formula; symmetry; system; expt.; functional; remark; result
Na2LaInSe4; P2/m; -; -; r2SCAN-L; -; hole mass (harmonic mean over directions) 0.499 m_e
Cu4Hf2Se5S; Pm; -; -; PBEsol; doubtful: the gap is so narrow that the bands may be inverted; electron effective mass 0.72 m_e
W4MoGe3; I4/mcm; on the lattice of Nb4MoGe3; -; r2SCAN; -; "mean distance to the nearest neighbour 2.634 Å; mean distance from the W site to its 15 nearest neighbours 3.023 Å"
Ge3Pb4C3; R3m; -; -; TASK; -; density of states within about 0.2 eV of the Fermi level 0.319 states/eV per atom
Ta2Zn; Fmmm; -; -; PBEsol; -; "density of states within about 0.2 eV of the Fermi level 0.789 states/eV per atom; mean Fermi velocity 4.534 10⁵ m/s"
IrPTe; P2_1/c; -; -; r2SCAN; -; volume 19 Å³/atom
Cr3In; Pm-3n; -; -; RPA@r2SCAN; -; formation energy 0.3 eV/atom
Fe3Cu4; R3; +1.5% biaxial strain in the (10-10) plane; -; HSE12; doubtful: the cells may be in different spin or electronic states, so their differences needn't come from the stated change; "density of states within about 0.2 eV of the Fermi level 0.255 states/eV per atom; spin polarisation near the Fermi level -19.99 %; largest spin moment on one atom 3.271 μB"
V6Zn2N; P4/mmm; -; -; LDA; doubtful: it includes the strain energy of another functional's geometry; formation energy -0.5 eV/atom
C12H8Br2CuN4; P-1; -; -; LDA; -; magnetic moment 0.0 μB/atom
tetragonal perovskite SrRuO3; I4/mcm; -; SrRuO3 (perovskite): saturation moment per atom = 0.32 μB (approximate, ground state); r2SCAN+rVV10; -; magnetic moment 0.4 μB/atom
ordered TaTe1.75S0.25; Pm; +4.5% equibiaxial strain in (001); -; r2SCAN+rVV10; -; density of states within about 0.4 eV of the Fermi level 0.537 states/eV per atom
Sr2PdH4; I4/mmm; at the lattice parameters of Ca2PdH4; -; PET-MAD-S 1.6 (machine-learned potential); -; "elastic constant C44 28.70 GPa; Poisson's ratio (Hill average) 0.309; longitudinal speed of sound in a polycrystal 4.648 km/s; transverse speed of sound in a polycrystal 2.442 km/s; elastic Debye temperature 351.5 K"
Si6CSn4Ge; P1; -1% equibiaxial strain in (010); -; PBEsol; -; "density of states within about 0.4 eV of the Fermi level 0.111 states/eV per atom; energy relative to the unstrained cell 2.320 meV/atom; mean in-plane stress, positive in tension -1.654 GPa"
HfNbF6; Fm-3m; (111) biaxial strain, ε_∥ = +1%, ε_⊥ = 0; -; r2SCAN-L; -; computed band gap 0.0 eV
CoPt3Ni4; C2/m; -; -; SevenNet-l3i5 (machine-learned potential); without LO-TO splitting; highest zone-center phonon 264 cm-1
Na2TlNbO4; I-42m; -1% equibiaxial strain in (110); -; optB86b-vdW; -; computed band gap 3.5 eV
orthorhombic Bi2Se3; Pnma; +0.75% equibiaxial strain in (001); unstrained Bi2Se3 (tetradymite, R-3m): band gap = 0.27 eV (298 K); HSE06; -; computed smallest direct gap 1.483 eV
Pd3Se2; R32; -; -; HSEsol; -; volume 18 Å³/atom
Zr2VSSe5; P3m1; -; -; LDA; doubtful: it includes the strain energy of another functional's geometry; formation energy -1.2 eV/atom
ordered Cd0.25Hg0.5Zn0.25Te; I-4; -1.6% equibiaxial strain in (001); -; HSE06; -; "lattice constant a 6.350 Å; lattice constant c 13.18 Å; density 6.810 g/cm³; mean distance to the nearest neighbour 2.724 Å; shortest distance from Cd to its first shell of neighbours 2.824 Å; longest distance from Cd to its first shell of neighbours 2.824 Å"
La2GdAg; I4/mmm; -; -; PBEsol; -; volume 29 Å³/atom
KIrS2; R-3m; -; -; optB88-vdW; without LO-TO splitting; highest zone-center phonon 342 cm-1
NpCo2; Fd-3m; (001) biaxial strain, ε_∥ = +2.25%, ε_⊥ = 0; -; r2SCAN; -; magnetic moment 0.6 μB/atom